Calculated properties

At the r²SCAN+rVV10 level, a bilayer of GaSe-type GaInS2 (S-In-Ga-S from the bottom) on SnSe2 with its upper layer shifted 7/12 of the cell's long diagonal from AbC CbbC stacking (letters from the bottom, anions uppercase, strained to a common lattice, AbC AccA reached at 1/3) (remark: not checked against measurements) shows an energy relative to AbC AccA stacking of 12.94 meV per unit cell, a spacing of the atomic planes bounding the van der Waals gap of 3.218 angstrom and an electrostatic potential jump from the vacuum below to the vacuum above of 316.3 mV.
At the optB86b-vdW level, an antiparallel bilayer of GaSe-type InS on SnSe2 in AbC CbbC stacking (sites labeled bottom to top, uppercase for anions and lowercase for cations, strained to the same lattice parameter) (remark: not checked against measurements; sensitive to the choice of valence shells) shows an energy relative to AbC AccA stacking of 83.02 meV per unit cell and a spacing of the atomic planes bounding the van der Waals gap of 3.692 angstrom.
At the r²SCAN+rVV10 level, a bilayer of GaSe-type GaInSe2 (Se-Ga-In-Se from the bottom) on ZrSe2 in AbC CbbC stacking (sites labeled bottom to top, uppercase for anions and lowercase for cations, strained to the same lattice parameter) (remark: not checked against measurements) shows an energy relative to AbC AccA stacking of 77.94 meV per unit cell, a spacing of the atomic planes bounding the van der Waals gap of 3.808 angstrom and an electrostatic potential jump from the vacuum below to the vacuum above of -148.4 mV.
According to LDA, an antiparallel bilayer of GaSe-type AlSe on HfSe2 midway between AbC AccA and AbC BaaB stacking (sites labeled bottom to top, uppercase for anions and lowercase for cations, strained to the same lattice parameter) (remark: not checked against measurements) has an energy relative to AbC AccA stacking of 23.14 meV per unit cell, a spacing of the atomic planes bounding the van der Waals gap of 3.162 angstrom and an electrostatic potential jump from the vacuum below to the vacuum above of 96.9 mV.
According to rev-vdW-DF2, a bilayer of GaSe-type GaInS2 (S-In-Ga-S from the bottom) on ZrS2 in AbC CbbC stacking (sites labeled bottom to top, uppercase for anions and lowercase for cations, strained to the same lattice parameter) (remark: not checked against measurements) has an energy relative to AbC AccA stacking of 69.49 meV per unit cell, a spacing of the atomic planes bounding the van der Waals gap of 3.522 angstrom and an electrostatic potential jump from the vacuum below to the vacuum above of 469.5 mV.
At the optB86b-vdW level, a bilayer of GaSe-type Ga2SSe (Se-Ga-Ga-S from the bottom) on PtSe2 midway between AbC AccA and AbC BaaB stacking (sites lettered from the bottom, anions in capitals, strained to a common lattice) (remark: not checked against measurements; sensitive to the choice of valence shells) shows an energy relative to AbC AccA stacking of 16.18 meV per unit cell and a spacing of the atomic planes bounding the van der Waals gap of 3.216 angstrom.
According to HSE06-D3(BJ) on r²SCAN+rVV10 geometries, a bilayer of GaSe-type GaInS2 (S-Ga-In-S from the bottom) on PtSe2 in AbC CbbC stacking (sites lettered from the bottom, anions in capitals, strained to a common lattice) (remark: not checked against measurements; sensitive to the layer spacing, which this method didn't relax) has an energy relative to AbC AccA stacking of 137.06 meV per unit cell.
According to optB86b-vdW, a bilayer of GaSe-type Ga2SeTe (Se-Ga-Ga-Te from the bottom) on ZrSe2 midway between AbC AccA and AbC BaaB stacking (sites labeled bottom to top, uppercase for anions and lowercase for cations, strained to the same lattice parameter) (remark: not checked against measurements; rough, as the gap is nearly or fully closed; sensitive to the choice of valence shells) has an energy relative to AbC AccA stacking of 21.34 meV per unit cell and a spacing of the atomic planes bounding the van der Waals gap of 3.224 angstrom.